| crystal | symmetry | functional | result | experimental value |
|---|---|---|---|---|
| PdIrTeO6 | P-31c | DFT (r2SCAN) | T_C 146 K; T_ord (mean field) 215 K; θ_CW -112 K; energy width of the spin-wave spectrum 285 meV | - |
| LaAuAl5 | P4/mmm | DFT (r2SCAN) | interband imaginary permittivity ε″ at 0.5 eV 44; interband imaginary permittivity ε″ at 0.75 eV 43; interband imaginary permittivity ε″ at 1 eV 40; interband imaginary permittivity ε″ at 1.25 eV 28; interband imaginary permittivity ε″ at 1.5 eV 22; interband imaginary permittivity ε″ at 2 eV 21 | - |
| CuZnI3 | P-1, #2 | r2SCAN+rVV10 | avg. Bader charge (Cu) 0.36 e; avg. Bader charge (Zn) 0.82 e; avg. Bader charge (I) -0.39 e | - |
| YCuC | C2/m, #12 | DFT (r2SCAN) | elastic tensor component C11 187 GPa; elastic tensor component C12 90.3 GPa; elastic tensor component C13 109 GPa; elastic tensor component C22 143 GPa; elastic tensor component C23 67.4 GPa; elastic tensor component C33 119 GPa | - |
| Y5Ir4In | P4/mmm, #123 | DFT (r2SCAN) | enthalpy of formation -0.83 eV/atom | - |
| CuCd2(AsO4)2 | P-1, #2 | DFT (r2SCAN) | energy offset ΔE to the next same-spin valence band 0.53 eV | - |
| face-centered cubic Ag | - | DFT (r2SCAN) | intraband plasma frequency 9.33 eV; rms Fermi velocity ⟨v_F²⟩^(1/2) 15.0 ×10⁵ m/s; electrical resistivity times electron MFP 8.52 ×10⁻¹⁶ Ω m² | plasma energy = 9 eV (approximate, Drude plasma energy) |
| Ba3NiSb2O9 | P-3m1, #164 | r2SCAN+U | maximum spin moment within an atomic sphere 1.73 μB | - |
| TlNpSnSe3 | P2_1/m, #11 | r2SCAN+rVV10 | n(Tl 6s) per atom summed over filled states 1.9; Tl 6s-band center vs. VBM (occupied states) -5.61 eV; n(Tl 6p) per atom summed over filled states 0.9; n(Np 6d) per atom summed over filled states 1.9; n(Np 5f) per atom summed over filled states 4.2; Np 5f-band center vs. VBM (occupied states) -0.71 eV | - |
| Cs2BiCu3F12 | R-3m | DFT (r2SCAN) | enthalpy of formation -2.28 eV/atom | - |
| KFeRhCl6 | P312, #149 | r2SCAN+U+rVV10 | VB effective density of states at 300 K 1.3e+21 cm⁻³; energy offset ΔE to the next same-spin valence band 0.30 eV; E_VBM − E_VBM(opposite spin) 0.28 eV | - |
| Rb2Cu(H2P2O7)2·2H2O | P-1, #2 | r2SCAN+U | n(Rb 4p) per atom summed over filled states 6.0; Rb 4p-band center vs. VBM (occupied states) -8.40 eV; n(Cu 3d) per atom summed over filled states 9.1; Cu 3d-band center vs. VBM (occupied states) -2.86 eV; n(H 1s) per atom summed over filled states 0.4; H 1s-band center vs. VBM (occupied states) -7.16 eV | - |